otherwise hydrogen-covered silicon (110) face, band of the O-H stretch of OH bonded to Si (one mode per cell) at the reacting site after the step H2O(g) → OH* + H* (at two bonded surface atoms (bare Si and bare Si)), 1.3 nm² cell
functional: r2SCAN+rVV10
remark: not checked against measurements; the product may have lower forms
out-of-plane IR intensity per cell: 0.5 km/mol

shorted ferroelectric capacitor whose IrO2(101) electrodes meet the P4mm PbZr0.5Ti0.5O3(001) film with their O planes, 11 cation planes thick, ending in (Zr,Ti)O2, ordered alloy, rutile IrO2 strained to fit the film, abrupt single-domain model, planes counted from the interface that the polarization points away from
functional: r2SCAN+rVV10
remark: not checked against measurements; the electrode is strained by up to 5.9%; an electrode reconstructed
average cation charge from Bader analysis in cation layer 7: 2.47 e
average cation charge from Bader analysis in cation layer 8: 1.40 e
average cation charge from Bader analysis in cation layer 9: 2.47 e
average cation charge from Bader analysis in cation layer 10: 1.36 e
average cation charge from Bader analysis in cation layer 11: 2.43 e

a single Pd adatom at a B step (with a triangular microfacet) of Pd(111)
functional: transition-state theory on PBEsol
remark: the same calculation in r2SCAN+rVV10 missed its lab check on barriers; the program warned about an electronic state; the prefactor is assumed, and may be tenfold off
Γex per path for step descent at 25 °C: 7.3e+06 s⁻¹
Γex per path for step descent at 100 °C: 8.9e+07 s⁻¹
Γex per path for step descent at 250 °C: 1.5e+09 s⁻¹
Γex per path for step descent at 400 °C: 7.5e+09 s⁻¹

the reaction Mo(CH2CHCH2)4* → Mo(CH2CHCH2)3* + CH2CHCH2* on Mo(110) precovered with 2.9 CH2CHCH2 per nm², 1.75 nm² cell
functional: RPBE//rev-vdW-DF2
remark: the layer rearranges into a higher form than its reference, and a lower one may exist; the search may have missed a lower arrangement of the layer; no saddle, and the path may rise further; the reactant is unbound in this method, so this means little
E_max(proposed path) − E(adsorbed reactant): 0.00 eV

hydroxylated hexagonal La2O3(0001) surface with 10.0 OH/nm², reaction O-H* + SiH3(NiPr2) → O-SiH3* + HNiPr2 (first ligand exchange), 1.20 nm² cell
functional: rev-vdW-DF2//r2SCAN+rVV10
remark: not checked against measurements
adsorption energy before reaction (negative if bound): -0.68 eV
energy of reaction between isolated reactants and isolated products: -1.01 eV
E(adsorbed products) − E(separated reactants), before desorption: -1.33 eV
energy of desorption of the gaseous product: 0.32 eV

the product complex of the gas-phase ligand exchange SnCl2 + Al(N(CH3)2)3 → Sn(N(CH3)2)Cl + Al(N(CH3)2)2Cl, singlet
functional: PW6B95-D3(BJ)//ωB97X-D3(BJ)
remark: not checked against measurements
enthalpy change from the free reactants at 298 K: -212.1 kJ mol⁻¹

monoclinic indium gallium zinc oxide (InGaZnO4) (P2/m), Li–F defect pair (Li_Zn–F_i), with its cations ordered, net spin 1 μB at charge -1 and 0 μB at charge -2
functional: hybrid DFT (HSE06)
remark: the pair isn't bound at some charges; such values missed their lab check
emission FWHM at 0 K for hole capture in charge state -2: 0.37 eV

hexagonal tantalum boride (TaB2) (P6/mmm), O trapped at a vacancy of B
functional: r2SCAN+rVV10 on rescaled r2SCAN geometries
remark: not checked against measurements; the real crystal is probably full of vacancies, unlike this ideal one
log10 of the vacancy-to-host-atom ratio at which half of the oxygen is trapped at 100 °C: -8.6
log10 of the vacancy-to-host-atom ratio at which half of the oxygen is trapped at 400 °C: -5.1
log10 of the vacancy-to-host-atom ratio at which half of the oxygen is trapped at 800 °C: -3.5

bare WC(0001), ending in W, ordered monolayer of the thiol C18H38S (R-SH → RS* + ½ H2, R = octadecyl)
functional: BEEF-vdW on rev-vdW-DF2 geometries
remark: this kind of calculation missed its lab check
SAM packing density with the lowest energy per adsorbate (3.9 vs 4.55 vs 5.47): 3.90 molecules/nm²

orthorhombic rhodium silicide (RhSi) (Pnma), free-standing 1.28 nm thick (001) film, 16 atomic layers, both faces Si-terminated and cut 0.93 Å above the next Rh layer, 300 K, current along [010]
functional: RPBE on rescaled r2SCAN geometries
remark: not checked against measurements
ballistic-limit G/W (chemical potential shift Δμ = -0.2 eV): 6.48 G₀/nm
ballistic-limit G/W (chemical potential shift Δμ = -0.1 eV): 6.91 G₀/nm
ballistic-limit G/W (chemical potential shift Δμ = +0.1 eV): 10.2 G₀/nm
ballistic-limit G/W (chemical potential shift Δμ = +0.2 eV): 11.1 G₀/nm

a-InGaZnO (In:Ga:Zn = 4:1:1), O atom (neighbours In at 2.10 Å (which has 6 O), In at 2.22 Å (6 O), In at 2.24 Å (6 O), In at 2.30 Å (5 O); 2.74 Å from the defect) at an O vacancy holding one H (charge -1; as H on metal; the missing O was bonded to 4 In; nearest metals In at 1.9 Å, In at 1.9 Å, In at 2.2 Å, In at 2.7 Å and In at 3.9 Å)
functional: HSE06 ΔSCF on r2SCAN geometries
remark: not checked against measurements; a learned potential made the glass; it may ionize in a larger cell; metals trap two of the electrons, and in HSE06 such forms are almost never as stable as charge +1; without the cell's charged background, about 0.2 eV higher per unit of positive charge
oxygen 1s core-level binding energy minus its mean value in the film without defects: -0.27 eV

HfSiO4 (I41/amd), B on Si's site next to F on O's site, in its lowest form at each charge
functional: hybrid DFT (HSE06)
remark: the pair may not be bound; not checked against measurements
relaxation volume for q = -2, EF at the VBM: 0.7 Å3
Ω_rel for q = -2 with EF at the conduction-band minimum: -7.1 Å3
strain derivative of the defect formation energy, dE_f/dε, for biaxial tension in the (001) plane, q = -2, EF at the VBM: 55 meV/%
strain derivative of the defect formation energy for uniaxial stress along [100] (tensile strain positive), charge state -2, EF at the VBM, minimum over defect orientations: 6 meV/%
max ∂E_form/∂ε for [100] uniaxial stress, tension positive, maximum taken over orientations, charge state q = -2, εF = VBM: 47 meV/%

clean (001)-oriented slab of monoclinic ZrO2, etch step CF3I(g) → CF3 (on 1 O and 1 Zr) + I (on 2 Zr), with the surface's O-Zr formed (CF3I breaking its C-I bond), 1.07 nm² cell
functional: rev-vdW-DF2//r2SCAN+rVV10
remark: not checked against measurements; the surface is metastable, as it has a lower form
activation energy from the adsorbed state: 1.59 eV
ETS relative to the separated reactants: 1.03 eV
reverse barrier: 3.27 eV
overall activation barrier (maximum energy increase from any state to a subsequent one): 1.59 eV

aqueous conversion of [WO2(C6H5O)(OH)2]⁻ (trigonal bipyramidal, singlet, ligand bound by 1 phenolic O) to [WO2(C6H5O)(OH)2(H2O)]⁻ (octahedral, singlet, ligand bound by 1 phenolic O), balanced by liquid water; ligand, in any protonation state: phenolate
functional: PBE0-D3(BJ)/SMD//B3LYP-D4 with no outer waters
remark: not checked against measurements
change in standard Gibbs free energy at 25 °C: 15.8 kJ mol⁻¹

gaseous SeOCl2, name: dichlorooxoselenium
functional: G0W0@ωB97X-D3(BJ)//ωB97X-D3(BJ)
BE of occupied level 1 (levels counted from the highest, degeneracies grouped): 11.2 eV
BE of occupied level 2 (levels counted from the highest, degeneracies grouped): 11.8 eV
BE of occupied level 3 (levels counted from the highest, degeneracies grouped): 12.1 eV
BE of occupied level 4 (levels counted from the highest, degeneracies grouped): 12.3 eV
BE of occupied level 5 (levels counted from the highest, degeneracies grouped): 12.7 eV
BE of occupied level 6 (levels counted from the highest, degeneracies grouped): 13.1 eV

amorphous Al2O3 on (-201) β-Ga2O3, O atom (bonded to 3 Al at 1.77 to 1.92 Å; 3.2 Å from the defect's centre; 3.2 Å into the amorphous Al2O3 from the interface) at an O vacancy with added H (charge +1; 0.9 Å into the amorphous Al2O3 from the interface) in a stack
functional: hybrid DFT (HSE06)
remark: one small model of the interface; the glass has partly ordered
ground-state IAO charge of O: -0.88 e

β-Si3N4 (P63/m), P–O defect pair (P_Si–O_i), charge 0, Cs symmetry, local vibrational mode: the highest of 3, mainly a stretch of P-O
functional: RPBE at r2SCAN's lattice
harmonic wavenumber: 1154 1/cm

HF2⁻-mediated Si–O bond breaking with NH4⁺ participation in the SiO2 model compound Si(OSiH3)2(OH)-OH in water, 3 further explicit waters, etchant at 1 mol/L, its parts already together, an alternative to the lowest path found, associative path
functional: PBE0-D3(BJ)/SMD//B3LYP-D4
remark: this method missed its lab check
Gibbs free energy barrier at 25 °C (largest rise from the reactants or any preceding minimum): 68.7 kJ mol⁻¹

Si₂=O• centre in place of the Si₂=N• dangling bond near the interface of Si2N2O on Si(001), 0.4 Å into the amorphous Si2N2O from interface 1
functional: hybrid DFT (HSE06)
remark: one site in one model; not checked against measurements
E_pass with O2 and N2 molecules, EF at midgap of Si, negative means exothermic: -3.19 eV

a-InGaZnO (In:Ga:Zn = 2:3:1), In atom (bonded to 6 O at 2.09 to 2.48 Å), defect-free, quenched sample 7
functional: r2SCAN with semicore states
remark: such values missed their lab check, which had only other elements; a learned potential made the glass
C_Q(¹¹⁵In): 139 MHz

Ga-Zn-O in the amorphous phase (Ga:Zn at. ratio 1:1), Zn atom (bonded to 4 O; 3.06 Å from the defect) at interstitial H (charge +1; as a hydroxyl; nearest metals Ga at 2.4 Å, Zn at 2.4 Å, Ga at 3.0 Å, Zn at 3.1 Å and Zn at 3.5 Å)
functional: DFT (r2SCAN)
remark: not checked against measurements; a learned potential made the glass; without the cell's charged background, about 0.2 eV higher per unit of positive charge; with the core hole its sign may differ
Zn 1s XPS binding energy shift (initial-state approximation) referenced to the mean of all Zn sites in the defect-free film: 0.04 eV
change in the atom's initial-state Zn 1s binding energy on introducing the defect: 0.00 eV

α-cristobalite SiO2(101) with 4.9 single silanols per nm², band of the Si-O stretch of OH bonded to Si (mixed with the motion of the slab's own bonds; 5 modes per cell) at the reacting site after the step O-HfCl3* + Me2NNH2 → O-HfCl2(NHNMe2)* + HCl (earlier: HfCl4 binds at O-H and loses Cl as HCl), 1.6 nm² cell
functional: r2SCAN+rVV10
remark: such values missed their lab check in r2SCAN+rVV10; the product may have lower forms
harmonic wavenumber of the lowest mode in the band: 929 1/cm
harmonic wave number of the uppermost mode in the band: 979 1/cm
harmonic vibrational frequency for an electric field normal to the surface: 957 1/cm
IR frequency in the harmonic approximation, with the E-field along the surface: 965 1/cm

amorphous In-Ga oxide (In:Ga = 1:5), O atom (bonded to 3 Ga at 1.86 to 2.32 Å), defect-free, quenched sample 5
functional: r2SCAN with semicore states
remark: such values missed their lab check; a learned potential made the glass; the sign means little, as η is near 1
nuclear quadrupole coupling constant C_Q of ¹⁷O: 4.99 MHz

wurtzite AlN (P63mc), Ca–vacancy defect pair (Ca_Al–Vac_Al), net spin 1 μB at charge +1 and 0 μB at charge 0
functional: HISS
remark: the same atoms are lower as another defect; such barriers missed their lab check, and real ones can be far lower
ΔEb for h⁺ capture (Marcus), initial charge state 0: 0.26 eV

reaction Rh(hfac)(CO)2(g) + 5/4 HCHO(g) → Rh(s) + 2 CF3CHO(g) + 1/2 C2H2(g) + 13/4 CO(g) + 1/4 H2(g), hfac: hexafluoroacetylacetonate
functional: ωB97M-V with measured sublimation enthalpies
remark: this method missed its lab check
ΔHr at 298 K: 1.93 eV

amorphous In-Ga-Zn oxide (In:Ga:Zn = 5:1:6), O atom (bonded to 2 In and 2 Zn at 1.95 to 2.16 Å), defect-free, quenched sample 5
functional: LAK on r2SCAN geometries
remark: such values missed their lab check; a learned potential made the glass
nuclear quadrupole coupling constant C_Q of ¹⁷O: 0.70 MHz

interstitial oxygen in amorphous indium zinc oxide (In:Zn = 1:1), at a site where it rests at charge 0 as a peroxide ion, with O bonded to Zn at 1.96 Å, Zn at 2.09 Å, and O bonded to Zn at 2.06 Å, In at 2.13 Å, Fermi level at the conduction band minimum, against ½O2
functional: HISS
remark: a learned potential made the glass; not checked against measurements, and a related check on crystals missed; one site in one model
E_f (q = 0): 0.75 eV
E_f (q = -2): -1.14 eV

amorphous In-Ga-Zn oxide (In:Ga:Zn = 1:2:1), O atom (bonded to 2 In and 2 Ga; 3.90 Å from the defect) at interstitial H (charge +1; as a hydroxyl; nearest metals Zn at 2.4 Å, Ga at 2.4 Å, In at 2.6 Å, In at 2.6 Å and In at 2.7 Å)
functional: DFT (r2SCAN)
remark: such values missed their lab check; a learned potential made the glass
nuclear quadrupole coupling constant C_Q of ¹⁷O: 4.39 MHz
quadrupolar asymmetry: 0.47

lone Co adatom on the Cu-alloyed Al(111) surface, with Cu in 25% of top-layer sites
functional: r2SCAN+rVV10
remark: a lower site may have been missed; the adatom is metastable, as it's lower once it enters or rearranges the surface; functionals disagree on its spin; the added element's arrangement is assumed
energy change upon incorporation by exchange with a surface atom: -0.831 eV

Ge(100)-(2×1), with one H on each dimer atom, after adsorbing 1.6 O per nm², 1.28 nm² cell
functional: r2SCAN+rVV10
remark: a rebuilt layer, which a real surface needn't reach; from a provisional projection
mean O-Ge ICOHP for added oxygen bonded to 2 Ge: -7.15 eV
avg. O-Ge bond order from ICOBI, added O on 2 Ge: 0.79

CH4 adsorbed on bare 4H-SiC(11-20), coverage 0.93 per nm², intact
functional: RPBE-D3//r2SCAN+rVV10
remark: the same calculation in r2SCAN+rVV10 missed its lab check
E_ads (negative for stable adsorption): -0.17 eV

fluorinated β-Ga2O3(010), with 11.6 F per nm², ligand transfer F* + AlCl(CH3)2 → CH3* + AlFCl(CH3), which hands CH3 to a top Ga atom (originally bonded to 3 F and 2 O), 1.37 nm² cell
functional: RPBE//r2SCAN+rVV10
remark: r2SCAN+rVV10 missed its lab check on barriers; a higher saddle may lie on the way; the saddle covers only a later part of the step; the saddle may be that of another motion; the surface is metastable, as it has a lower form
activation energy from the adsorbed state: 0.07 eV